| formula | symmetry | functional | total magnetic moment per atom [μB per atom] |
|---|---|---|---|
| monoclinic Bi7V24SbO72 | C2 | r2SCAN | 0.0 |